[r2SCAN meta-GGA] ScAlSi (P-62m): Re(ε) at 633 nm = 4.9, ε2 at 633 nm = 28
[r2SCAN+rVV10] tetragonal AmOI (P4/nmm, No. 129): Re(ε) at 633 nm = 4.9, ε2 at 633 nm = 0.81
[r2SCAN meta-GGA] tetragonal PtPd2Mg2Sc5 (P4/mbm, No. 127): Re(ε) at 633 nm = -5.0, ε2 at 633 nm = 18
[r2SCAN meta-GGA] orthorhombic Cu2PSe3 (Imm2, No. 44): Re(ε) at 633 nm = 9.2, ε2 at 633 nm = 6.9
[r2SCAN meta-GGA] hexagonal ZnLaGe (P-6m2, No. 187): Re(ε) at 633 nm = 2.6, ε2 at 633 nm = 11
[r2SCAN meta-GGA] Ti3Ru4Zn (R-3m): Re(ε) at 633 nm = 23, ε2 at 633 nm = 33
[r2SCAN meta-GGA] orthorhombic AlIr2Y2 (Immm, No. 71): Re(ε) at 633 nm = 0.21, ε2 at 633 nm = 12
[r2SCAN meta-GGA] orthorhombic Ga2Zn2Cu7 (Imm2, No. 44): Re(ε) at 633 nm = -16, ε2 at 633 nm = 8.3
[r2SCAN+rVV10] orthorhombic Y4LaSb5 (Immm, No. 71): Re(ε) at 633 nm = 8.8, ε2 at 633 nm = 11
[r2SCAN meta-GGA] orthorhombic FeTi3B7 (Cmcm, No. 63): Re(ε) at 633 nm = 4.4, ε2 at 633 nm = 21
[r2SCAN meta-GGA] Pt2Al3 (P-3m1): Re(ε) at 633 nm = 5.5, ε2 at 633 nm = 9.2
[r2SCAN meta-GGA] monoclinic Ga9Ni13 (C2/m, No. 12): Re(ε) at 633 nm = -7.4, ε2 at 633 nm = 13
[r2SCAN meta-GGA] Y2CoCuC (P4/mmm): Re(ε) at 633 nm = 2.7, ε2 at 633 nm = 14
[r2SCAN meta-GGA] tetragonal Cu4Mg3 (I4/mmm, No. 139): Re(ε) at 633 nm = -10, ε2 at 633 nm = 17
[r2SCAN meta-GGA] tetragonal Ga4PtIr3La2 (P-4m2, No. 115): Re(ε) at 633 nm = 1.0, ε2 at 633 nm = 16
[r2SCAN meta-GGA] trigonal Ga2Co3Ta (P-3m1, No. 164): Re(ε) at 633 nm = 13, ε2 at 633 nm = 21
[r2SCAN meta-GGA] orthorhombic Sn8IrCa4 (Pmm2, No. 25): Re(ε) at 633 nm = -12, ε2 at 633 nm = 15
[r2SCAN meta-GGA] orthorhombic InZn5Y2 (Cmcm, No. 63): Re(ε) at 633 nm = -6.0, ε2 at 633 nm = 16
[r2SCAN meta-GGA] orthorhombic Al2Au2AgMgY3 (Amm2, No. 38): Re(ε) at 633 nm = -2.1, ε2 at 633 nm = 20
[r2SCAN meta-GGA] orthorhombic Al2Pd8Hf (Immm, No. 71): Re(ε) at 633 nm = -1.4, ε2 at 633 nm = 23
[r2SCAN meta-GGA] tetragonal PdRhSrGe2 (I-4m2, No. 119): Re(ε) at 633 nm = -2.8, ε2 at 633 nm = 11
[r2SCAN meta-GGA] bcc chromium metal: Re(ε) at 633 nm = 10, ε2 at 633 nm = 25
[r2SCAN meta-GGA] orthorhombic Cu2Pt5Ge (Pbam, No. 55): Re(ε) at 633 nm = -8.7, ε2 at 633 nm = 22
[r2SCAN meta-GGA] tetragonal Zn3PtPd12 (P4/mmm, No. 123): Re(ε) at 633 nm = -14, ε2 at 633 nm = 17
[r2SCAN meta-GGA] Ti2Pd4Cu3 (C2/m): Re(ε) at 633 nm = 4.0, ε2 at 633 nm = 26
[r2SCAN meta-GGA] tetragonal ordered Zr1.5Ti0.5Rh (P4mm, No. 99): Re(ε) at 633 nm = -1.5, ε2 at 633 nm = 31
[r2SCAN meta-GGA] YIrIn4 (Pmma): Re(ε) at 633 nm = -0.67, ε2 at 633 nm = 33
[r2SCAN meta-GGA] Pb2MgReO6 (Fm-3m): Re(ε) at 633 nm = 6.5, ε2 at 633 nm = 0.11
[r2SCAN meta-GGA] tetragonal BiSn3Mg4Ba2 (P-4m2, No. 115): Re(ε) at 633 nm = 14, ε2 at 633 nm = 16
[r2SCAN meta-GGA] monoclinic IrScY (C2/m, No. 12): Re(ε) at 633 nm = -5.5, ε2 at 633 nm = 17
[r2SCAN meta-GGA] monoclinic Ti4CN3 (P2/c, No. 13): Re(ε) at 633 nm = -3.9, ε2 at 633 nm = 2.9
[r2SCAN meta-GGA] cubic Sc3SiC (Pm-3m, No. 221): Re(ε) at 633 nm = 8.3, ε2 at 633 nm = 16